With PBEsol ΔSCF on r2SCAN+rVV10 geometries, we obtain for a surface C atom (bonded to 3 H, and to N of the adsorbate; 0.4 Å below the adsorbate-free surface's top heavy atom) beside reacted N2O (turned into CH3N2O (with CH3 from the slab, on Si)) on (101) surface of α-cristobalite SiO2 bearing 2.4 trimethylsiloxy and 2.4 OH groups per square nanometer (θ = 0.61 nm⁻²) (remark: its lab check passed, but had no case like this; one of several forms of this termination; other products may be lower) a BE(C 1s) relative to E_vac of the surface prior to adsorption (single-line experimental calibration) of 290.69 eV.